Calculated properties

We ran PBEsol on r2SCAN+rVV10 geometries on a w-AlN(0001) capacitor with LaO-terminated LaNiO3(001) electrodes under short-circuit boundary conditions (cubic-phase perovskite LaNiO3 strained onto a film of 8 cation planes, atomically abrupt contacts, single-domain state) (remark: not checked against measurements; an electrode reconstructed; a band edge is near the Fermi level in r2SCAN+rVV10, so carriers may spill into the film) and found that its out-of-plane internal field E_int in the film (positive if parallel to the polarization) is -23.3 MV/cm.
When a Si dangling bond (backed by two Si and one O) with P in place of the Si near the interface of HfO2 on Si(001) (depth 0.5 Å in the Si, upper (001) face against HfO2, interface 1) is calculated with TASK (remark: one site in one model; shallow levels aren't counted), the energetically favored charge state with EF at the VBM of silicon is 0.00 e and the stable charge q with the Fermi energy at the bottom of the Si conduction band is -2 e.
We ran transition-state theory with Eckart tunneling on ωB97M-V//ωB97X-D3(BJ) (ωB97X-V for some structures) on the gas-phase silylation MoCl4 + SiHCl3 → Mo(SiCl3)Cl3 + HCl (remark: not checked against measurements) and found that its log10 of the high-pressure-limit rate constant (cm³ molecule⁻¹ s⁻¹) at 100 °C is -36.8, its log10 of the high-pressure-limit rate constant (cm³ molecule⁻¹ s⁻¹) at 200 °C is -32.1, its log10 of the high-pressure-limit rate constant (cm³ molecule⁻¹ s⁻¹) at 300 °C is -29.0 and its log10 of the high-pressure-limit rate constant (cm³ molecule⁻¹ s⁻¹) at 400 °C is -26.7.
We ran HSE06 on a Ga dangling bond (backed by three N) with added F near the interface of SiO2 on the polar faces of Al0.25Ga0.75N (0.5 Å into the Al0.25Ga0.75N from interface 1, the metal face, (0001), of Al0.25Ga0.75N against SiO2) (remark: one site in one model; shallow levels aren't counted; a lower structure may be missing; the passivant doesn't stay bonded at the defect; the defect moves or rebonds away from this site) and found that its charge state stable throughout the band gap of Al0.25Ga0.75N is 0.00 e.
We ran HSE06 on wurtzite Zn0.67Mg0.33O:Sn with 2.08% cation-site substitution and 2.08% of cation sites vacant for charge compensation (0 GPa, Zn30Mg16SnO48 quasirandom supercell, single configuration) (remark: this method missed its lab check) and found that its computed bandgap energy (counting any defect levels) is 2.73 eV.
We ran r²SCAN on an O atom (bonded to 2 Ga; to 3 Ga without the defect; 3.13 Å from the defect) at an O vacancy (charge 0; the missing O was bonded to 3 Ga; nearest metals Ga at 1.6 Å, Ga at 1.6 Å, Ga at 1.9 Å, Ga at 3.4 Å and Ga at 3.5 Å) in amorphous Ga2O3 (remark: such values missed their lab check; a learned potential made the glass) and found that its ¹⁷O C_Q is -5.45 MHz and its η (EFG) is 0.38.
We ran ωB97M-V//ωB97X-D3(BJ) on gaseous Ru(OH)4⁻ (quartet, anion of: tetrahydroxoruthenium) (remark: the doublet is spin-contaminated, so the true gap may differ much) and found that its ΔE_elec (doublet − quartet) is 0.52 eV.
We ran HSE06 on r2SCAN geometries on a Zn atom (bonded to 4 O; 3.73 Å from the defect) at an O vacancy holding one H (charge +1; as H on metal; the missing O was bonded to 2 In and 1 Ga; nearest metals Ga at 1.9 Å, In at 2.1 Å, In at 2.5 Å, Ga at 3.3 Å and In at 3.7 Å) in reduced-density amorphous InGaZnO4 (ρ = 4.75 g cm⁻³) (remark: such values missed their lab check; a learned potential made the glass) and found that its C_Q (e²qQ/h) of ⁶⁷Zn is -22.8 MHz.